Simulation summary

Formula & Space group & Case & Theory & Remark & Minimum H ion energy to give the threshold recoil (for any lasting damage) [eV] & Minimum He ion energy to give the threshold recoil (for any lasting damage) [eV] & Minimum B ion energy to give the threshold recoil (for any lasting damage) [eV] & Minimum F ion energy to give the threshold recoil (for any lasting damage) [eV] & Minimum Ar ion energy to give the threshold recoil (for any lasting damage) [eV] & Minimum As ion energy to give the threshold recoil (for any lasting damage) [eV] \\
\hline
AlSb & F-43m & recoiling Sb atom, bonded to 4 Al, 144-atom cell at 0 K, kicked along [1 0.08 0.09], 55° from pointing at a bonded neighbour, on a line that passes 1.6 Å from the Al atom 4.9 Å ahead & r2SCAN molecular dynamics & not checked against measurements; from the kinematics of one head-on collision with a free atom & 421 & 111 & 45.7 & 29.3 & 18.4 & 14.5 \\
WSe2 & - & recoiling W atom, 2H polytype, bonded to 6 Se, 150-atom cell at 0 K, at r2SCAN+rVV10's lattice, kicked along [-1 0.5 0.5 0.29], 24° from pointing at a bonded neighbour, on a line that passes 1.0 Å from the Se atom 2.3 Å ahead & r2SCAN molecular dynamics & not checked against measurements; from the kinematics of one head-on collision with a free atom & 1580 & 410 & 163 & 101 & 58.3 & 41.6 \\